Relaxed structures from a DFT study of these cases:
- an O vacancy with added NH near the interface of orthorhombic Hf0.5Zr0.5O2(100) on amorphous Al2O3
- an O vacancy near the interface of orthorhombic Hf0.5Zr0.5O2(100) on amorphous Al2O3

They can include metastable forms and reference structures, such as a clean host or a free molecule. Learned potentials proposed many of the starting structures, and made any amorphous part.

A periodic cell (Al54HHf25NO180Zr25, charge +3, net moment 1 μB), relaxed in r2SCAN:
286
Lattice="11.3069 0 0 0.0483 11.343 0 0 0 24.4208" pbc="T T T"
O 6.214 1.582 0.092
O 7.105 3.969 0.074
O 8.612 6.147 0.142
O 3.618 8.188 0.099
O 7.474 8.746 0.13
O 4.498 10.759 0.095
O 1.395 3.422 0.162
O 4.686 4.483 0.21
O 8.944 2.182 0.442
O 10.074 10.108 0.362
O 11.121 6.47 0.503
O 1.825 11.003 0.507
Zr 6.431 11.075 0.923
Zr 4.135 6.387 1.034
Zr 1.908 1.661 1.133
Zr 8.863 4.281 1.129
Zr 11.089 8.348 1.213
Hf 5.541 3.034 1.437
Hf 1.066 5.08 1.396
Hf 9.865 0.634 1.524
Hf 7.528 7.232 1.489
Hf 3.246 9.732 1.451
O 3.786 1.814 1.801
O 8.173 10.955 1.964
O 10.646 4.033 2.053
O 1.538 8.602 2.054
O 5.913 6.184 2.226
O 9.432 7.93 2.402
O 0.403 1.141 2.486
O 2.785 5.642 2.513
O 5.081 10.21 2.473
O 7.305 3.412 2.561
O 6.064 1.209 2.686
O 3.856 7.997 2.717
O 1.626 3.393 2.764
O 8.359 5.679 2.773
O 10.582 10.266 2.819
O 0.363 6.401 3.09
O 7.088 8.544 3.107
O 2.636 10.942 3.11
O 9.382 1.764 3.196
O 4.869 3.935 3.205
Zr 4.344 0.646 3.689
Zr 8.8 9.673 3.675
Zr 11.134 2.901 3.753
Zr 6.579 5.128 3.833
Zr 2.104 7.428 3.759
Hf 7.542 1.848 4.042
Hf 9.865 6.382 4.04
Hf 3.061 4.088 4.08
Hf 5.312 8.661 4.062
Hf 0.795 10.906 4.059
O 3.155 2.022 4.613
O 9.983 4.348 4.646
O 0.931 8.866 4.633
O 7.695 11.118 4.614
O 5.433 6.617 4.694
O 0.134 1.281 5.118
O 2.399 5.822 5.115
O 9.198 8.101 5.077
O 4.669 10.395 5.119
O 6.922 3.536 5.184
O 5.78 1.312 5.348
O 1.282 3.558 5.378
O 8.071 5.842 5.364
O 3.529 8.128 5.36
O 10.331 10.382 5.381
O 8.831 2.033 5.806
O 4.323 4.287 5.836
O 11.11 6.573 5.795
O 6.596 8.852 5.808
O 2.061 11.079 5.822
Zr 10.993 8.638 6.337
Zr 6.486 10.909 6.35
Zr 1.947 1.79 6.357
Zr 8.726 4.093 6.369
Zr 4.218 6.364 6.369
Hf 9.969 0.626 6.661
Hf 5.489 2.878 6.711
Hf 0.948 5.15 6.675
Hf 7.734 7.423 6.676
Hf 3.246 9.7 6.704
O 3.779 1.717 7.283
O 10.559 4.009 7.292
O 6.065 6.265 7.257
O 1.514 8.575 7.298
O 8.313 10.825 7.275
O 0.433 1.121 7.729
O 2.711 5.653 7.7
O 9.503 7.95 7.747
O 7.257 3.402 7.768
O 5.034 10.191 7.798
O 6.14 1.147 8.017
O 1.605 3.381 8.001
O 8.431 5.664 7.979
O 3.887 7.941 7.973
O 10.667 10.177 7.966
O 9.386 1.772 8.459
O 4.905 3.984 8.483
O 0.35 6.295 8.45
O 7.157 8.511 8.472
O 2.668 10.819 8.465
Zr 2.093 7.381 8.944
Zr 4.365 0.585 8.999
Zr 11.082 2.89 8.991
Zr 6.615 5.155 9.002
Zr 8.867 9.717 8.975
Hf 0.783 10.902 9.232
Hf 3.081 4.021 9.278
Hf 9.829 6.414 9.303
Hf 7.588 1.885 9.365
Hf 5.359 8.566 9.351
O 5.382 6.534 9.847
O 3.222 2.008 9.908
O 7.723 11.17 9.918
O 10.113 4.402 10.046
O 1.074 8.898 10.041
O 2.431 5.719 10.227
O 0.115 1.247 10.317
O 7.021 3.589 10.377
O 9.213 8.143 10.407
O 4.668 10.317 10.531
O 10.291 10.453 10.545
O 1.298 3.504 10.628
O 8.082 5.858 10.558
O 3.512 7.991 10.588
O 5.768 1.335 10.699
O 2.021 11.072 11.021
O 11.087 6.707 11.104
O 6.631 8.86 11.084
O 8.881 2.026 11.157
O 4.363 4.202 11.249
Zr 1.853 1.689 11.466
Zr 4.104 6.226 11.626
Zr 10.944 8.783 11.589
Zr 6.614 10.849 11.573
Zr 8.654 4.129 11.671
Hf 0.76 5.14 11.697
Hf 3.017 9.536 11.721
Hf 7.81 7.366 11.948
Hf 10.051 0.666 12.134
Hf 5.331 2.703 12.164
O 5.947 6.602 12.38
O 3.419 1.987 12.724
O 10.588 4.168 12.693
O 2.272 5.832 12.744
O 8.466 10.691 12.667
O 1.461 8.501 12.807
O 0.434 1.669 12.942
O 7.099 3.25 12.982
O 11.094 10.342 13.041
O 8.334 5.663 13.149
O 9.559 8.051 13.124
O 5.931 0.583 13.218
O 3.906 7.554 13.396
N 3.851 10.086 13.63
O 2.613 10.722 13.616
O 7.167 8.392 13.718
O 9.48 1.989 13.883
Al 11.018 3.002 14.012
Al 5.63 7.475 13.984
Al 8.612 9.484 14.033
Al 2.186 7.087 14.074
Al 2.96 2.794 14.228
Al 1.063 9.787 14.174
O 1.459 3.681 14.317
O 4.458 3.658 14.281
Al 7.958 2.671 14.386
H 2.625 0.67 14.562
O 0.354 6.434 14.598
Al 10.129 7.293 14.723
Al 7.723 5.603 14.808
Al 6.384 0.253 14.873
O 5.968 5.917 14.864
O 2.583 1.387 15.242
O 1.896 8.484 15.248
Al 4.471 5.065 15.289
O 10.097 9.002 15.319
O 7.768 10.477 15.277
O 2.811 5.815 15.373
Al 4.261 9.744 15.447
O 7.008 1.732 15.468
O 8.117 4.04 15.483
Al 0.965 4.982 15.505
O 5.265 8.331 15.567
O 0.728 10.862 15.599
O 10.77 3.915 15.651
O 8.858 6.608 15.736
O 5.106 11.225 15.928
Al 1.73 0.578 16.604
Al 10.933 9.921 16.584
O 3.072 10.137 16.701
Al 9.382 3.914 16.757
O 4.419 4.826 17.034
Al 2.183 8.643 17.017
Al 8.146 10.264 16.997
Al 6.098 8.068 17.143
Al 7.347 1.943 17.178
O 9.095 2.242 17.328
O 1.216 5.236 17.287
O 7.821 8.59 17.379
O 9.755 10.845 17.426
O 6.639 6.395 17.476
Al 2.955 5.694 17.555
Al 4.377 11.14 17.629
O 0.491 1.227 17.716
Al 8.551 6.854 17.727
O 7.231 0.261 17.754
O 3.156 7.426 17.759
O 0.677 9.166 17.789
O 2.909 0.9 17.894
O 6.448 3.173 17.866
O 5.281 9.441 17.905
Al 5.94 4.799 17.958
O 9.001 5.064 18.023
Al 10.111 1.097 18.308
O 10.331 7.162 18.262
Al 0.232 5.885 18.626
O 5.08 0.272 19.138
Al 1.658 1.18 19.198
Al 11.331 8.357 19.321
O 3.147 5.416 19.358
Al 6.948 0.134 19.5
O 1.247 7.062 19.458
Al 5.024 9.29 19.639
O 1.696 2.928 19.718
O 5.869 4.925 19.709
O 7.992 6.82 19.721
O 10.268 2.188 19.759
O 10.871 4.807 19.829
Al 3.085 7.294 19.815
O 5.033 7.532 19.838
O 3.234 9.253 19.845
O 8.889 0.243 19.886
Al 9.057 5.168 19.998
O 0.541 11.223 19.956
O 9.811 8.932 20.136
O 8.139 3.732 20.323
Al 3.095 3.927 20.267
Al 6.311 6.466 20.346
O 6.879 1.642 20.384
O 4.474 2.853 20.362
Al 0.121 3.274 20.439
O 6.507 10.016 20.351
O 2.744 0.599 20.532
Al 4.427 1.113 20.525
Al 6.308 3.379 20.534
Al 8.665 2.035 20.621
Al 10.288 10.606 20.665
Al 2.053 10.285 20.758
O 0.807 8.985 20.964
Al 8.903 7.726 21.163
O 9.304 6.025 21.594
O 3.038 7.212 21.788
O 2.541 4.33 21.943
O 5.011 0.293 21.988
O 0.259 2.79 22.128
O 6.398 6.262 22.08
O 7.737 8.717 22.066
Al 6.344 10.305 22.108
O 6.276 3.502 22.32
O 8.794 2.073 22.382
O 0.468 6.385 22.421
Al 0.276 8.142 22.411
O 2.777 10.129 22.42
O 10.302 10.611 22.405
O 5.291 8.91 22.525
Al 2.127 5.935 22.636
Al 3.59 8.587 22.804
Al 1.832 3.012 22.926
O 9.873 8.028 22.906
Al 3.648 0.152 23.137
Al 6.571 7.791 23.114
Al 10.062 6.028 23.3
O 2.765 1.63 23.397
Al 7.366 2.47 23.439
Al 10.22 2.493 23.406
Al 6.058 4.973 23.408
Al 8.848 9.611 23.41
O 7.461 10.909 23.363
O 10.043 4.246 23.772
O 0.824 8.965 23.828
Al 0.259 10.708 23.814
O 11.158 1.126 24.238
O 5.923 6.692 24.338
O 2.406 5.856 24.363

A periodic cell (Al54HHf25NO180Zr25, charge +5, net moment 1 μB), relaxed in r2SCAN:
286
Lattice="11.3069 0 0 0.0483 11.343 0 0 0 24.4208" pbc="T T T"
O 6.214 1.611 0.094
O 7.118 4.016 0.068
O 3.638 8.175 0.102
O 7.532 8.69 0.101
O 4.483 10.78 0.094
O 1.393 3.404 0.178
O 4.666 4.505 0.201
O 8.76 6.156 0.204
O 10.063 10.122 0.347
O 8.928 2.17 0.447
O 11.036 6.457 0.458
O 1.784 10.974 0.525
Zr 6.423 11.101 0.914
Zr 4.144 6.392 1.049
Zr 1.906 1.628 1.13
Zr 8.869 4.223 1.158
Zr 11.065 8.469 1.261
Hf 5.523 3.043 1.442
Hf 3.249 9.732 1.442
Hf 9.857 0.639 1.514
Hf 1.086 5.031 1.45
Hf 7.518 7.244 1.513
O 3.782 1.832 1.804
O 8.172 10.945 1.96
O 10.647 4.032 2.068
O 1.537 8.597 2.051
O 5.893 6.207 2.246
O 9.436 7.916 2.406
O 0.388 1.139 2.491
O 2.804 5.63 2.529
O 5.08 10.212 2.466
O 7.296 3.412 2.561
O 6.058 1.219 2.689
O 3.842 8 2.717
O 1.62 3.398 2.783
O 8.346 5.675 2.773
O 10.602 10.223 2.789
O 0.36 6.386 3.07
O 7.089 8.548 3.089
O 2.632 10.958 3.096
O 9.373 1.767 3.194
O 4.873 3.938 3.215
Zr 4.338 0.654 3.689
Zr 8.792 9.683 3.673
Zr 11.127 2.892 3.777
Zr 6.572 5.131 3.845
Zr 2.095 7.426 3.76
Hf 9.862 6.376 4.041
Hf 7.535 1.855 4.052
Hf 3.068 4.086 4.101
Hf 5.302 8.67 4.053
Hf 0.798 10.915 4.058
O 3.156 2.027 4.624
O 0.928 8.874 4.62
O 7.693 11.127 4.604
O 9.984 4.35 4.657
O 5.437 6.628 4.706
O 0.133 1.285 5.124
O 2.396 5.828 5.123
O 9.193 8.105 5.066
O 4.661 10.402 5.106
O 6.914 3.543 5.2
O 5.787 1.314 5.373
O 1.28 3.562 5.396
O 8.072 5.84 5.369
O 3.526 8.14 5.354
O 10.325 10.396 5.367
O 8.833 2.049 5.811
O 4.323 4.296 5.845
O 11.116 6.588 5.785
O 6.603 8.871 5.771
O 2.054 11.091 5.821
Zr 10.986 8.653 6.326
Zr 6.494 10.907 6.343
Zr 1.939 1.799 6.374
Zr 8.722 4.097 6.384
Zr 4.206 6.377 6.366
Hf 9.97 0.638 6.672
Hf 5.479 2.885 6.728
Hf 0.942 5.163 6.679
Hf 7.737 7.44 6.656
Hf 3.241 9.716 6.684
O 3.773 1.718 7.292
O 10.555 4.032 7.312
O 6.053 6.297 7.265
O 1.507 8.611 7.276
O 8.31 10.849 7.267
O 0.428 1.13 7.738
O 2.7 5.674 7.711
O 9.502 7.966 7.729
O 7.244 3.428 7.799
O 5.022 10.218 7.772
O 1.597 3.392 8.023
O 8.415 5.691 7.995
O 3.875 7.965 7.964
O 10.648 10.213 7.98
O 6.127 1.177 8.082
O 7.146 8.564 8.397
O 9.379 1.806 8.467
O 4.883 4.029 8.48
O 0.349 6.316 8.451
O 2.667 10.825 8.505
Zr 2.075 7.44 8.939
Zr 4.359 0.592 9.013
Zr 11.077 2.9 9.002
Zr 6.576 5.198 8.985
Zr 8.854 9.721 8.97
Hf 3.053 4.09 9.281
Hf 9.843 6.436 9.288
Hf 5.346 8.627 9.297
Hf 0.789 10.859 9.252
Hf 7.583 1.922 9.392
O 3.298 2.057 9.939
O 5.357 6.609 9.857
O 0.884 8.842 9.928
O 7.79 11.218 9.91
O 10.103 4.437 10.051
O 2.393 5.8 10.228
O 0.19 1.234 10.309
O 6.945 3.635 10.426
O 9.242 8.155 10.392
O 4.739 10.356 10.502
O 8.06 5.904 10.56
O 3.452 8.145 10.626
O 10.328 10.475 10.627
O 1.325 3.52 10.665
O 5.854 1.329 10.88
O 6.76 8.875 10.912
O 8.948 2.127 11.119
O 4.328 4.362 11.184
O 11.024 6.699 11.198
O 2.066 10.964 11.196
Zr 1.925 1.65 11.46
Zr 4.043 6.38 11.582
Zr 10.996 8.77 11.589
Zr 6.702 10.784 11.562
Zr 8.673 4.174 11.676
Hf 0.762 5.143 11.747
Hf 7.792 7.38 11.881
Hf 3.328 9.634 12.018
Hf 10.098 0.767 12.059
Hf 5.332 2.921 12.051
O 5.912 6.787 12.424
O 3.52 1.99 12.683
O 10.562 4.167 12.702
O 2.285 5.926 12.721
O 8.495 10.916 12.678
O 1.419 8.603 12.807
O 0.491 1.677 12.918
O 7.115 3.199 12.967
O 8.262 5.72 13.138
O 9.309 8.191 13.216
O 3.796 7.806 13.326
O 10.919 10.344 13.254
O 5.806 0.012 13.434
N 5.274 10.002 13.383
O 6.416 9.107 13.502
O 9.536 1.984 13.867
O 2.867 10.476 13.918
Al 11.053 3.002 14.011
Al 5.45 7.57 14.019
Al 9.276 9.89 14.018
Al 2.091 7.147 14.066
Al 3.001 2.794 14.184
O 4.465 3.739 14.185
Al 1.168 9.844 14.23
O 1.49 3.701 14.257
Al 7.998 2.632 14.359
O 0.281 6.416 14.508
H 2.766 0.615 14.574
Al 10.069 7.316 14.749
Al 7.663 5.59 14.808
O 5.914 6 14.832
Al 6.574 0.016 15.06
O 2.643 1.391 15.198
Al 4.132 9.889 15.158
Al 4.425 5.1 15.267
O 2.788 5.862 15.286
O 1.797 8.433 15.304
O 8.086 10.405 15.29
O 7.066 1.621 15.385
O 8.117 4.021 15.433
O 10.273 8.966 15.398
Al 0.98 5.008 15.468
O 10.794 3.919 15.631
O 5.085 8.367 15.587
O 0.753 10.909 15.635
O 8.778 6.626 15.715
O 5.167 11.142 15.943
Al 1.79 0.609 16.593
O 3.102 10.121 16.638
Al 9.385 3.901 16.723
Al 11.089 9.882 16.667
O 4.375 4.794 17
Al 2.29 8.614 17.017
Al 7.372 1.892 17.122
Al 6.012 8.064 17.118
Al 8.301 10.172 17.052
O 9.123 2.212 17.268
O 1.232 5.236 17.259
O 6.584 6.379 17.444
O 7.776 8.552 17.381
O 9.88 10.781 17.517
Al 2.954 5.651 17.632
Al 4.4 11.036 17.607
O 7.312 0.194 17.692
O 0.548 1.273 17.709
O 6.468 3.159 17.724
Al 8.511 6.841 17.727
O 3.192 7.374 17.81
O 2.944 0.845 17.901
Al 5.922 4.761 17.914
O 0.809 9.134 17.865
O 8.984 5.049 17.985
O 5.26 9.393 17.977
O 10.333 7.152 18.229
Al 10.174 1.109 18.261
Al 0.219 5.863 18.598
O 5.137 0.322 19.052
Al 1.7 1.148 19.196
Al 0.059 8.32 19.331
O 3.159 5.367 19.403
Al 6.946 0.106 19.455
O 1.241 6.991 19.489
O 10.255 2.142 19.744
O 1.707 2.889 19.749
O 5.893 4.869 19.668
O 7.987 6.79 19.694
Al 5.03 9.202 19.69
O 10.858 4.759 19.783
O 8.85 0.198 19.921
Al 3.081 7.251 19.851
O 5.02 7.458 19.89
O 3.248 9.2 19.903
Al 9.05 5.126 19.956
O 0.56 11.21 19.963
O 9.829 8.907 20.113
O 8.142 3.693 20.314
Al 3.095 3.883 20.31
Al 6.317 6.406 20.331
O 6.477 10.014 20.347
O 6.866 1.621 20.357
O 4.483 2.831 20.381
Al 0.112 3.233 20.415
O 2.788 0.556 20.525
Al 4.471 1.084 20.474
Al 6.309 3.349 20.54
Al 8.651 1.984 20.61
Al 10.285 10.59 20.641
Al 2.059 10.261 20.759
O 0.823 8.951 20.971
Al 8.904 7.713 21.132
O 9.297 5.992 21.555
O 3.03 7.179 21.829
O 5.024 0.288 21.975
O 2.544 4.306 21.987
O 7.73 8.711 22.032
O 0.242 2.778 22.118
O 6.402 6.24 22.075
Al 6.345 10.302 22.099
O 6.27 3.497 22.323
O 8.772 2.047 22.379
O 0.459 6.357 22.441
Al 0.265 8.126 22.41
O 2.756 10.116 22.444
O 10.31 10.587 22.39
O 5.29 8.904 22.531
Al 2.12 5.907 22.665
Al 3.588 8.576 22.8
Al 1.807 2.983 22.934
O 9.859 8.003 22.852
Al 3.654 0.15 23.101
Al 6.577 7.782 23.094
Al 10.072 5.975 23.218
O 2.736 1.598 23.41
Al 7.361 2.49 23.43
Al 10.207 2.471 23.38
Al 6.042 4.97 23.393
Al 8.844 9.586 23.38
O 7.445 10.883 23.384
O 10.017 4.214 23.761
Al 0.257 10.706 23.785
O 0.788 8.931 23.851
O 11.146 1.121 24.23
O 2.328 5.884 24.416
O 5.987 6.674 24.352

A periodic cell (Al54HHf25NO180Zr25, charge +6), relaxed in r2SCAN:
286
Lattice="11.3069 0 0 0.0483 11.343 0 0 0 24.4208" pbc="T T T"
O 6.202 1.578 0.097
O 7.088 3.973 0.086
O 3.615 8.179 0.101
O 7.464 8.734 0.113
O 4.483 10.755 0.082
O 1.376 3.406 0.175
O 4.667 4.489 0.211
O 8.635 6.144 0.154
O 8.915 2.172 0.434
O 10.06 10.1 0.353
O 11.108 6.461 0.481
O 1.795 10.985 0.516
Zr 6.421 11.07 0.91
Zr 4.136 6.394 1.043
Zr 1.903 1.639 1.13
Zr 8.853 4.262 1.136
Zr 11.08 8.379 1.223
Hf 5.53 3.027 1.442
Hf 1.065 5.061 1.415
Hf 3.24 9.737 1.443
Hf 9.858 0.632 1.513
Hf 7.517 7.244 1.486
O 3.78 1.821 1.807
O 1.536 8.605 2.048
O 8.168 10.951 1.955
O 10.634 4.046 2.061
O 5.899 6.211 2.232
O 9.425 7.93 2.393
O 0.39 1.149 2.486
O 2.783 5.647 2.52
O 5.074 10.221 2.467
O 7.297 3.422 2.566
O 6.062 1.221 2.689
O 3.849 8.006 2.718
O 1.618 3.402 2.775
O 8.349 5.687 2.769
O 10.59 10.257 2.801
O 0.356 6.416 3.076
O 7.086 8.557 3.095
O 2.632 10.962 3.101
O 9.376 1.772 3.188
O 4.869 3.949 3.207
Zr 4.338 0.664 3.679
Zr 2.098 7.441 3.747
Zr 8.792 9.69 3.654
Zr 11.124 2.91 3.751
Zr 6.573 5.141 3.827
Hf 7.539 1.869 4.037
Hf 9.858 6.398 4.025
Hf 5.309 8.684 4.046
Hf 0.792 10.928 4.043
Hf 3.059 4.105 4.077
O 3.162 2.045 4.622
O 0.94 8.891 4.622
O 7.697 11.14 4.599
O 9.985 4.37 4.653
O 5.442 6.641 4.701
O 0.142 1.303 5.12
O 2.405 5.847 5.118
O 9.201 8.122 5.064
O 4.673 10.418 5.112
O 6.922 3.561 5.194
O 5.787 1.336 5.36
O 1.277 3.585 5.383
O 8.069 5.863 5.365
O 3.532 8.159 5.364
O 10.339 10.41 5.367
O 8.839 2.067 5.804
O 4.323 4.318 5.84
O 11.121 6.605 5.786
O 6.601 8.883 5.789
O 2.065 11.107 5.83
Zr 1.948 1.819 6.347
Zr 11.006 8.668 6.303
Zr 6.51 10.93 6.324
Zr 8.739 4.12 6.356
Zr 4.218 6.397 6.351
Hf 9.985 0.657 6.646
Hf 7.745 7.458 6.645
Hf 5.486 2.911 6.697
Hf 0.96 5.187 6.657
Hf 3.26 9.739 6.679
O 8.338 10.842 7.24
O 3.781 1.743 7.293
O 10.569 4.072 7.311
O 6.057 6.328 7.276
O 1.527 8.626 7.282
O 0.442 1.151 7.738
O 2.714 5.704 7.709
O 9.516 7.981 7.722
O 7.248 3.468 7.78
O 5.041 10.246 7.784
O 6.151 1.207 8.044
O 1.622 3.415 7.998
O 8.427 5.71 7.987
O 3.906 7.992 7.989
O 10.682 10.224 7.966
O 9.4 1.852 8.44
O 7.164 8.573 8.441
O 4.901 4.058 8.483
O 0.372 6.33 8.462
O 2.682 10.849 8.526
Zr 2.092 7.465 8.925
Zr 8.898 9.72 8.929
Zr 4.377 0.632 8.983
Zr 11.102 2.925 8.965
Zr 6.588 5.232 8.974
Hf 0.799 10.888 9.238
Hf 7.599 1.996 9.32
Hf 3.066 4.119 9.256
Hf 9.858 6.44 9.267
Hf 5.364 8.663 9.312
O 7.837 11.273 9.8
O 3.32 2.09 9.947
O 5.409 6.658 9.915
O 0.909 8.87 9.947
O 10.13 4.441 10.065
O 2.437 5.828 10.231
O 0.189 1.255 10.309
O 6.977 3.671 10.408
O 9.263 8.165 10.377
O 8.094 5.903 10.547
O 4.764 10.393 10.514
O 1.343 3.544 10.632
O 3.458 8.172 10.64
O 10.315 10.493 10.622
O 5.863 1.385 10.805
O 6.822 8.962 11.021
O 8.929 2.11 11.114
O 4.364 4.408 11.206
O 11.025 6.723 11.2
O 2.046 10.983 11.229
Zr 1.929 1.687 11.435
Zr 6.817 10.925 11.427
Zr 4.049 6.409 11.588
Zr 11.001 8.786 11.569
Zr 8.685 4.157 11.666
Hf 0.761 5.158 11.71
Hf 7.84 7.362 11.858
Hf 5.313 2.929 12.045
Hf 3.303 9.658 11.998
Hf 10.125 0.791 12.051
O 5.948 6.945 12.479
O 3.515 1.984 12.675
O 10.589 4.194 12.71
O 2.266 5.928 12.722
O 8.455 10.931 12.705
O 0.497 1.709 12.906
O 1.387 8.601 12.869
O 7.097 3.161 12.953
O 8.248 5.692 13.12
N 5.344 10.086 13.111
O 9.292 8.194 13.227
O 10.908 10.378 13.242
O 3.774 7.802 13.334
O 5.68 0.021 13.371
O 6.119 9.282 13.773
O 9.533 1.99 13.855
Al 11.049 3.019 14.02
Al 9.287 9.895 14.016
O 2.929 10.421 13.954
Al 2.103 7.129 14.095
Al 5.369 7.505 14.085
Al 2.994 2.764 14.193
O 4.466 3.696 14.193
Al 1.155 9.851 14.226
Al 7.963 2.57 14.347
O 1.492 3.675 14.314
H 2.86 0.573 14.6
O 0.325 6.471 14.601
Al 7.659 5.548 14.795
O 5.897 5.942 14.824
Al 10.07 7.312 14.764
Al 6.536 11.236 15.066
O 2.665 1.352 15.194
O 7.016 1.515 15.34
Al 4.415 5.04 15.292
O 2.801 5.835 15.289
O 8.047 10.319 15.28
O 8.086 3.965 15.422
O 2.052 8.485 15.357
O 10.344 8.972 15.362
Al 3.818 9.654 15.383
Al 0.985 4.995 15.497
O 10.77 3.935 15.636
O 0.779 10.903 15.631
O 8.767 6.603 15.699
O 4.99 8.257 15.661
O 5.032 10.968 15.871
Al 1.794 0.628 16.611
Al 9.357 3.86 16.724
Al 11.072 9.921 16.666
O 2.984 10.135 16.885
O 4.364 4.746 17.022
Al 7.354 1.84 17.078
Al 8.257 10.123 17.054
Al 5.97 8.012 17.197
Al 2.223 8.575 17.186
O 9.1 2.162 17.252
O 1.242 5.212 17.281
O 6.568 6.329 17.449
O 7.744 8.503 17.393
O 9.826 10.768 17.482
Al 4.382 11.069 17.628
O 7.247 0.146 17.657
O 0.517 1.21 17.72
O 6.454 3.106 17.686
Al 2.961 5.61 17.671
Al 8.484 6.794 17.745
O 3.21 7.335 17.842
O 2.971 0.977 17.878
Al 5.921 4.705 17.919
O 0.701 9.093 17.876
O 8.951 5.004 17.988
O 5.248 9.397 17.99
Al 10.13 1.067 18.303
O 10.299 7.099 18.258
Al 0.216 5.837 18.609
O 5.128 0.327 19.065
Al 1.692 1.157 19.189
Al 6.934 0.103 19.444
O 3.155 5.353 19.437
Al 11.304 8.281 19.354
O 1.236 6.992 19.469
O 10.243 2.165 19.736
O 5.884 4.831 19.666
O 7.973 6.758 19.703
Al 5.019 9.197 19.709
O 1.693 2.887 19.752
O 10.85 4.758 19.803
O 8.875 0.206 19.852
Al 3.081 7.229 19.88
O 5.029 7.447 19.872
O 3.226 9.177 19.894
Al 9.05 5.128 19.978
O 0.541 11.205 19.963
O 9.783 8.895 20.123
O 6.883 1.615 20.346
O 8.131 3.702 20.343
Al 3.086 3.863 20.329
Al 6.304 6.372 20.333
O 6.481 10.014 20.345
O 4.475 2.815 20.407
Al 0.104 3.232 20.433
O 2.772 0.531 20.493
Al 4.444 1.072 20.485
Al 8.655 1.988 20.612
Al 6.297 3.327 20.567
Al 10.279 10.573 20.646
Al 2.034 10.248 20.752
O 0.783 8.942 20.96
Al 8.877 7.7 21.153
O 9.299 5.995 21.577
O 3.019 7.177 21.819
O 5.005 0.279 21.973
O 2.527 4.298 21.986
O 7.716 8.699 22.049
O 0.232 2.77 22.127
O 6.396 6.22 22.073
Al 6.331 10.301 22.099
O 6.277 3.475 22.338
O 8.778 2.039 22.375
O 0.446 6.357 22.432
Al 0.251 8.121 22.415
O 2.743 10.115 22.427
O 10.286 10.582 22.39
O 5.268 8.894 22.496
Al 2.107 5.902 22.653
Al 3.568 8.576 22.803
Al 1.796 2.981 22.939
O 9.848 8 22.89
Al 3.637 0.141 23.112
Al 6.549 7.774 23.089
Al 10.051 6.001 23.285
O 2.735 1.602 23.403
Al 10.201 2.476 23.393
Al 6.043 4.958 23.407
Al 8.835 9.596 23.393
O 7.447 10.896 23.36
Al 7.373 2.451 23.459
O 10.015 4.226 23.77
O 0.801 8.944 23.829
Al 0.244 10.699 23.796
O 11.136 1.114 24.232
O 5.931 6.676 24.332
O 2.38 5.851 24.386
